{"compound": "Bi2BrICl4", "system": "sheet, +1.5% biaxial strain in its plane", "method": "RPBE", "hole effective mass m_h* harmonically averaged over directions [m₀]": 3.076}
{"compound": "AgH4AsO4", "space_group": "P2/m", "method": "PBE+D3(BJ)", "hole effective mass m_h* harmonically averaged over directions [m₀]": 1.380}